With DFT (r2SCAN), we obtain for Sr4Pb4SiGe3 (Pm) a density of states within about 0.4 eV of the Fermi level of 0.501 states/eV per atom and an energy of mixing from SrPbSi and SrPbGe in the Pnma structure of 0.046 meV/atom.
Calculations on Fr$_2$KCl$_3$ (P-3m1) with PET-MAD-S 1.6 (machine-learned potential) yield an energy of formation of -2.14 eV per atom.
Calculations on Ca on the Ti site (CaTi) in LiNbO3-type zinc metatitanate (R3c) (substituted fraction x = 1/8) with r2SCAN+rVV10 yield a net spin moment of the cell of 2 μB and a largest spin moment on one atom of 0.198 μB.
Calculations on Sn substituting for Ti in Ti2Ag (I4/mmm) (1 in 18) with DFT (PBEsol) yield a density of states within about 0.4 eV of the Fermi level of 0.808 states/eV per atom.